According to TM, trigonal MgPbSrH6 [P3m1, no. 156] (+3.6% shear strain between [0001] and [1-100]) has a median optical transition energy E_med of 4.484 eV. According to DFT-r2SCAN, V3Nb3Ge2Si [P-62m] (spins alternating (0001) planes) has a lattice constant a of 6.803 Å, a unit-cell edge length c of 3.412 Å, a theoretical density of 7.346 g/cm3 and a mean NN distance of 2.546 Å. At the DFT-HSE06 level, rhombohedral TaLaSr2O6 [R-3, no. 148] shows a bulk elastic modulus of 131 GPa. At the DFT-HSE06 level, tetragonal TiCu2Ag2S4 [I-42m, no. 121] shows a heat of formation of -0.70 eV/atom. According to DFT-HSE06, monoclinic In2Sr2O2S3 [C2/m, no. 12] has a calculated Eg (direct) of 3.090 eV. According to DFT-r2SCAN, hexagonal CuFeSi [P6_3/mmc, no. 194] (remark: not the ground state) has a mean density of states in a window of roughly ±0.2 eV centred on EF of 0.641 states/eV per atom, a spin polarization around the Fermi energy of -59.38 % and a maximum site-projected spin moment of 2.364 Bohr magnetons. At the MACE-MPA-0 (machine-learned potential) level, CoN [P-6m2] shows a heat of formation of 0.34 eV/atom. According to DFT-PBEsol, orthorhombic In3Ca7O2 [Cmmm, no. 65] (at 1 GPa) has a mean density of states in a window of roughly ±0.4 eV centred on EF of 0.350 states/eV per atom. According to DFT-HSE06, Sc2VAlO6 [R3] has a maximum site-projected spin moment of 1.830 Bohr magnetons. According to PET-MAD-S 1.6 (machine-learned potential), PbSiAs2 [I-42d] has a C11 of 106.2 GPa, a C12 of 58.40 GPa, a C13 of 36.03 GPa, a C33 of 44.53 GPa and a C44 of 16.26 GPa. According to MACE-MPA-0 (machine-learned potential), tetragonal Ga2AgNaSe4 [I-42m, no. 121] has a bulk elastic modulus of 39 GPa. According to DFT-r2SCAN, trigonal HfWS2Te2 [P-3m1, no. 164] has a mean density of states in a window of roughly ±0.4 eV centred on EF of 0.451 states/eV per atom. According to r²SCAN+rVV10, monoclinic SnMoSSe3 [Cm, no. 8] has a heat of formation of -0.44 eV/atom. At the DFT (LDA) level, Na2LiFeH6 [P-3m1] (spins 120° spiral) shows a maximum site-projected spin moment of 0.993 Bohr magnetons. At the OFR2 level, InSb2Se4 [C2/m] (C2/m order with 47% unlike pairs) (remark: doubtful: it includes the strain energy of another functional's geometry) shows a heat of formation of -0.31 eV/atom. At the DFT-HSE06 level, rhombohedral RePbF6 [R-3, no. 148] shows a calculated band-gap energy of 3.78 eV. At the MS0 level, chalcopyrite-type CuPN2 shows a calculated band-gap energy of 2.09 eV. At the DFT-PBEsol level, monoclinic SrGeSb2O8 [C2/m, no. 12] shows a lowest optical phonon frequency at Γ (imaginary shown as negative) of -60.92 cm⁻¹, a one-third of the trace of the high-frequency dielectric tensor of 3.961 and a directionally averaged long-wavelength refractive index of 1.990. At the DFT-r2SCAN level, tetragonal AlIrZrBe [P-42m, no. 111] shows a calculated band-gap energy of 0.00 eV. According to MS-PBEl, tetragonal CoLi5SeO2 [P4/mmm, no. 123] has an electron band mass of 0.45 m0. According to DFT-HSE06, tetragonal Zn3Ni2V [P4/mmm, no. 123] has a mean density of states in a window of roughly ±0.2 eV centred on EF of 0.327 states/eV per atom. According to HSE06+D3(BJ), trigonal NbZrHf2S8 [P3m1, no. 156] (at 8 GPa) has a calculated band-gap energy of 0.00 eV. At the RPA@PBEsol level, CoNi2Al [P4/mmm] (remark: doubtful: it includes the strain energy of another functional's geometry) shows a heat of formation of -0.30 eV/atom. At the DFT (LDA) level, tetragonal CoNbHfSi2 [I-4m2, no. 119] shows a mean density of states in a window of roughly ±0.2 eV centred on EF of 1.045 states/eV per atom. At the mTASK level, monoclinic ordered Mg0.5Cd0.5Se0.75Te0.25 [C2, no. 5] shows a calculated Eg (direct) of 3.480 eV. At the MACE-MPA-0 (machine-learned potential) level, CsCdP3O6 [R3] shows a lowest optical phonon frequency at Γ (imaginary shown as negative) of 64.13 cm⁻¹. According to r²SCAN+D3(BJ), 1T-TaTe2 [P-3m1, no. 164] has a heat of formation of -0.38 eV/atom. At the DFT-HSE06 level, Re2S2TeSe [Imm2] (remark: doubtful) shows a calculated band-gap energy of 0.35 eV. At the DFT-HSE06 level, hexagonal Pb3Au2 [P6_3/mmc, no. 194] (+1% biaxial strain in the (0001) plane) shows a calculated band-gap energy of 0.00 eV. According to DFT (LDA), Pt7Cu [Fm-3m] (-1% uniaxial strain along [111]) has a mean density of states in a window of roughly ±0.2 eV centred on EF of 1.213 states/eV per atom. According to rev-vdW-DF2, monoclinic ordered GaTe0.25S0.75 [Pm, no. 6] has an electron band mass of 0.18 m0. According to MS2, corundum-type Ti2O3 (+3% uniaxial strain along [1-100]) has a mean density of states in a window of roughly ±0.2 eV centred on EF of 0.266 states/eV per atom.